First-principles data

Crystal, Symmetry, Functional, Magnetic moment [μB/atom]
cubic silver chloride, F-43m, r2SCAN+rVV10, 0.00